Computed values

graphite(0001), one impact of a neutral 14 eV Ar atom, incident at 60° from the normal, on a line that passes 1.38 Å from C at the top and 1.31 Å from C at the top, slab at 0 K by r²SCAN molecular dynamics (remark: not checked against measurements; one trajectory, not a mean) => kinetic energy Ek of Ar after scattering from the surface 9.49 eV, kinetic energy of reflected argon normalised to its impact energy (E/E0) 67.8 %, θ_out of reflected Ar w.r.t. the surface normal 66 deg, total scattering angle of reflected Ar with respect to the incident beam direction 54 deg
uncovered Mo(110) substrate, one impact of a neutral 15 eV Ar atom, incident along the normal, aimed at a point 0.1 Å from the middle of the widest gap between the top atoms, on a line that passes 1.56 Å from Mo at the top and 1.72 Å from Mo at the top, slab at 0 K by r²SCAN molecular dynamics (remark: not checked against measurements; one trajectory, not a mean) => kinetic energy Ek of Ar after scattering from the surface 3.12 eV, kinetic energy of reflected argon normalised to its impact energy (E/E0) 20.8 %, θ_out of reflected Ar w.r.t. the surface normal 8 deg, total scattering angle of reflected Ar with respect to the incident beam direction 172 deg
monolayer of MoS2, one impact of a neutral 25 eV Ar atom, incident along the normal, aimed at a point 0.1 Å from the middle of the widest gap between the top atoms, on a line that passes 1.73 Å from S at the top and 1.87 Å from S at the top, slab at 0 K by r²SCAN molecular dynamics (remark: not checked against measurements; one trajectory, not a mean) => kinetic energy Ek of Ar after scattering from the surface 5.10 eV, kinetic energy of reflected argon normalised to its impact energy (E/E0) 20.4 %, θ_out of reflected Ar w.r.t. the surface normal 22 deg, total scattering angle of reflected Ar with respect to the incident beam direction 158 deg
Si0.5Ge0.5(100)-(2×1), with one Cl on each dimer atom, one impact of a neutral 25 eV Ar atom, incident along the normal, aimed at a point 0.1 Å from the highest atom, which is Cl, on a line that passes 0.10 Å from Cl 2.0 Å above the top and 0.75 Å from Ge at the top, slab at 0 K by r²SCAN molecular dynamics (remark: not checked against measurements; one trajectory, not a mean) => kinetic energy Ek of Ar after scattering from the surface 1.55 eV, kinetic energy of reflected argon normalised to its impact energy (E/E0) 6.2 %, θ_out of reflected Ar w.r.t. the surface normal 28 deg, total scattering angle of reflected Ar with respect to the incident beam direction 152 deg
Si(100)-(2×1):Br with one Br per dimer Si atom, one impact of a neutral 15 eV Ar atom, incident along the normal, on a line that passes 0.93 Å from Br 2.1 Å above the top and 0.70 Å from Si at the top, slab at 0 K by r²SCAN molecular dynamics (remark: not checked against measurements; one trajectory, not a mean) => kinetic energy Ek of Ar after scattering from the surface 3.70 eV, kinetic energy of reflected argon normalised to its impact energy (E/E0) 24.7 %, θ_out of reflected Ar w.r.t. the surface normal 20 deg, total scattering angle of reflected Ar with respect to the incident beam direction 160 deg
fluorinated monoclinic HfO2(-111), with 18.3 F per nm², one impact of a neutral 35 eV Ar atom, incident along the normal, aimed at a point 0.1 Å from the middle of the widest gap between the top atoms, on a line that passes 1.73 Å from F 1.0 Å above the top and 1.85 Å from F 0.3 Å above the top, slab at 0 K by r²SCAN molecular dynamics (remark: not checked against measurements; one trajectory, not a mean) => kinetic energy Ek of Ar after scattering from the surface 10.91 eV, kinetic energy of reflected argon normalised to its impact energy (E/E0) 31.2 %, θ_out of reflected Ar w.r.t. the surface normal 20 deg, total scattering angle of reflected Ar with respect to the incident beam direction 160 deg